Formula; Space group; Method; Shear modulus G [GPa]; Young modulus [GPa]
Ba4La2Cu5TiO14; P4/mmm; r²SCAN; 55; 141
cubic Na1 Sb1 Te3 Tl2; P213, no. 198; r²SCAN+rVV10; 9; 23
tetragonal copper(I) tetrabromoaluminate; P-42c, no. 112; r²SCAN+rVV10; 10; 25
orthorhombic iron cobalt boride (FeCoB2); Pmc21, no. 26; r²SCAN; 155; 392
tetragonal mercury cadmium zinc selenide (Hg3CdZn4Se8); P-4, no. 81; r²SCAN+rVV10; 20; 55
hexagonal tungsten rhenium beryllium silicide (WReBe3Si); P63mc, no. 186; r²SCAN; 149; 372
cubic B4 Hf3 O12; I-43d, no. 220; r²SCAN; 24; 66
tetragonal Ba1 Co1 O6 Sr1 U1; P42/n, no. 86; r²SCAN+U; 49; 129